DFT results

compound, space group, system, theory, remark, result
Nb4BSi, No. 124, "tungsten-on-niobium substitution, 1 in 16", PET-MAD-S 1.6 (machine-learned potential), "doubtful: the cells may differ in a second way, such as a distortion that only some of them made, so their differences needn't come from the stated change", substitution energy 0.0 eV
L12 TaRh3, No. 221, "platinum-on-tantalum substitution, 1 in 8", HSE12s, -, mean density of states in a window of roughly ±0.4 eV centred on EF 0.494 states/eV per atom
Sr3Au2Sn, P4/mmm, -, DFT-r2SCAN, without LO-TO splitting, ω_max(Γ) 136 cm⁻¹
Nb2Se3, P3m1, "sheet, 1 layer", optB88-vdW, doubtful, WF 5.4 eV
TaIrO4, No. 12, "neutral vacancy on the tantalum sublattice, 48-atom cell, from the pure elements", MACE-MPA-0 (machine-learned potential), -, formation energy E_f 7.6 eV
Y2ScTe2, P4/mbm, -, MACE-MPA-0 (machine-learned potential), -, ΔEf -1.0 eV per atom
Ba5Bi3O, No. 69, "neutral vacancy on the barium sublattice (12-fold site), 36-atom cell", DFT-r2SCAN, -, mean density of states in a window of roughly ±0.4 eV centred on EF 0.188 states/eV per atom
Mg3CdZn4S8, Cm, -, DFT-HSE06, -, calculated largest Eg near the Fermi energy 3.345 eV; calculated ε(lowest unoccupied) − ε(highest occupied) 3.345 eV